- NbPt6Cu (P4/mmm): r2SCAN reflectance (450 nm) 67 %, reflectance (550 nm) 70 %, reflectance (633 nm) 65 %, reflectance (650 nm) 64 %
- Mo₂Ta₃ (I4/mmm, no. 139): r2SCAN reflectance (450 nm) 53 %, reflectance (550 nm) 56 %, reflectance (633 nm) 57 %, reflectance (650 nm) 56 %
- Sr2Ge2Sb (P4/mbm): r²SCAN+rVV10 reflectance (450 nm) 47 %, reflectance (550 nm) 58 %, reflectance (633 nm) 51 %, reflectance (650 nm) 51 %
- AuPtSr₂ (P2₁/m, no. 11): r2SCAN reflectance (450 nm) 39 %, reflectance (550 nm) 44 %, reflectance (633 nm) 41 %, reflectance (650 nm) 41 %
- GaCoSr₂N (P4/mmm, no. 123): r2SCAN reflectance (450 nm) 40 %, reflectance (550 nm) 41 %, reflectance (633 nm) 37 %, reflectance (650 nm) 39 %
- LaCrAs2 (R-3m): r2SCAN reflectance (450 nm) 44 %, reflectance (550 nm) 45 %, reflectance (633 nm) 46 %, reflectance (650 nm) 46 %
- GaAgNi₂ (P4/mmm, no. 123): r2SCAN reflectance (450 nm) 47 %, reflectance (550 nm) 56 %, reflectance (633 nm) 60 %, reflectance (650 nm) 62 %
- PtTa₂Ti (P4₂/mmc, no. 131): r2SCAN reflectance (450 nm) 63 %, reflectance (550 nm) 65 %, reflectance (633 nm) 66 %, reflectance (650 nm) 66 %
- In₄Ni (Im-3m, no. 229): r2SCAN reflectance (450 nm) 67 %, reflectance (550 nm) 64 %, reflectance (633 nm) 71 %, reflectance (650 nm) 73 %
- Cu₂Pt (I4₁/amd, no. 141): r2SCAN reflectance (450 nm) 58 %, reflectance (550 nm) 65 %, reflectance (633 nm) 68 %, reflectance (650 nm) 68 %
- Zn₄Pt₅Hf (P4/mmm, no. 123): r2SCAN reflectance (450 nm) 47 %, reflectance (550 nm) 55 %, reflectance (633 nm) 65 %, reflectance (650 nm) 66 %
- Ru₂CoMo (P4/mmm, no. 123): r2SCAN reflectance (450 nm) 70 %, reflectance (550 nm) 71 %, reflectance (633 nm) 71 %, reflectance (650 nm) 71 %
- ZnAuMg (I4mm, no. 107): r2SCAN reflectance (450 nm) 64 %, reflectance (550 nm) 61 %, reflectance (633 nm) 62 %, reflectance (650 nm) 63 %
- Rh₄Mo (I4/m, no. 87): r2SCAN reflectance (450 nm) 73 %, reflectance (550 nm) 73 %, reflectance (633 nm) 74 %, reflectance (650 nm) 75 %
- RuFeCa₂B₂ (P-4m2, no. 115): r²SCAN+rVV10 reflectance (450 nm) 32 %, reflectance (550 nm) 36 %, reflectance (633 nm) 48 %, reflectance (650 nm) 48 %
- Zr₃Li₅S₈ (R-3m, no. 166): r2SCAN reflectance (450 nm) 29 %, reflectance (550 nm) 22 %, reflectance (633 nm) 21 %, reflectance (650 nm) 20 %
- AgMg₁₁Ca (C2/m, no. 12): r2SCAN reflectance (450 nm) 83 %, reflectance (550 nm) 83 %, reflectance (633 nm) 82 %, reflectance (650 nm) 82 %
- Pd₈BAs₂ (C2/m, no. 12): r2SCAN reflectance (450 nm) 47 %, reflectance (550 nm) 51 %, reflectance (633 nm) 55 %, reflectance (650 nm) 56 %
- Ni2RhZnN (P4/mmm): r2SCAN reflectance (450 nm) 31 %, reflectance (550 nm) 46 %, reflectance (633 nm) 48 %, reflectance (650 nm) 49 %
- Y2PtZn3 (Pmm2): r2SCAN reflectance (450 nm) 50 %, reflectance (550 nm) 69 %, reflectance (633 nm) 70 %, reflectance (650 nm) 70 %
- Au₂Sr₃Sb₂ (C2/m, no. 12): r²SCAN+rVV10 reflectance (450 nm) 47 %, reflectance (550 nm) 34 %, reflectance (633 nm) 31 %, reflectance (650 nm) 32 %
- InFe₄Hf (F-43m, no. 216): r2SCAN reflectance (450 nm) 47 %, reflectance (550 nm) 55 %, reflectance (633 nm) 57 %, reflectance (650 nm) 55 %
- BiRh₃ (Pm-3m, no. 221): r2SCAN reflectance (450 nm) 70 %, reflectance (550 nm) 73 %, reflectance (633 nm) 66 %, reflectance (650 nm) 65 %
- cubic Laves phase Pt₂La: r2SCAN reflectance (450 nm) 53 %, reflectance (550 nm) 53 %, reflectance (633 nm) 60 %, reflectance (650 nm) 61 %
- MgAg2ZnGa (P3m1): r2SCAN reflectance (450 nm) 70 %, reflectance (550 nm) 60 %, reflectance (633 nm) 57 %, reflectance (650 nm) 56 %
- BiSnAg₂ (P4/mmm, no. 123): r2SCAN reflectance (450 nm) 63 %, reflectance (550 nm) 73 %, reflectance (633 nm) 74 %, reflectance (650 nm) 74 %
- Fe₂YbSi₂ (I4/mmm, no. 139): r2SCAN reflectance (450 nm) 38 %, reflectance (550 nm) 46 %, reflectance (633 nm) 51 %, reflectance (650 nm) 52 %
- PtIrGe (F-43m, no. 216): r2SCAN reflectance (450 nm) 54 %, reflectance (550 nm) 59 %, reflectance (633 nm) 59 %, reflectance (650 nm) 59 %
- Pt₃Sb₂ (P-3m1, no. 164): r2SCAN reflectance (450 nm) 53 %, reflectance (550 nm) 56 %, reflectance (633 nm) 62 %, reflectance (650 nm) 63 %
- Mn₂YbGe₂ (I4/mmm, no. 139): r2SCAN reflectance (450 nm) 45 %, reflectance (550 nm) 52 %, reflectance (633 nm) 47 %, reflectance (650 nm) 45 %
- Pd₃Se₈ (R-3, no. 148): r2SCAN reflectance (450 nm) 37 %, reflectance (550 nm) 40 %, reflectance (633 nm) 43 %, reflectance (650 nm) 43 %
- W₂V (Fmmm, no. 69): r2SCAN reflectance (450 nm) 53 %, reflectance (550 nm) 55 %, reflectance (633 nm) 59 %, reflectance (650 nm) 59 %